With r2SCAN+U, at 300 K with vibrations, we obtain for CaNiMnO4 (Pmc21) a volume at 300 K with vibrations by r2SCAN+U of 10.25 Å³ per atom.